1. half-Heusler SnInLi in F-43m, (110) facet, 4.7 Å film: MACE-MPA-0 (machine-learned potential) surface energy 0.43 J/m2
2. anatase hafnium oxide in I4_1/amd, (100) facet, 4.0 Å film: DFT (PBE) (remark: doubtful: it includes the strain energy of another functional's geometry) surface energy 0.90 J/m2